First-principles data

According to r2SCAN, a neutral oxygen interstitial defect (O_{i}) in tantalum chromium aluminum carbide (TaCr3Al2C2) [P3m1] (32-site supercell, all Δμ = 0 relative to the elemental phases) has a formation energy of -2.28 eV.
According to r²SCAN+D3(BJ), a neutral S vacancy in BiSBr [P21/m] (24-atom cell, from the pure elements) has a formation energy of 1.70 eV.
According to HSE06+D3(BJ), a neutral selenium-on-platinum antisite (SePt) (next to 3 S and 3 Se) in TiPt2S3Se3 [Cm] (27-site supercell, all Δμ = 0 relative to the elemental phases) (remark: doubtful: it includes the strain energy of another functional's geometry) has a formation energy of 2.00 eV.
At the LDA level, a neutral silver vacancy (VAg) (site 3 of 4) in intermetallic Ag9Zn2Al [P4/mmm] (24-site supercell, all Δμ = 0 relative to the elemental phases) (remark: doubtful: it includes the strain energy of another functional's geometry) shows a formation energy of 1.06 eV.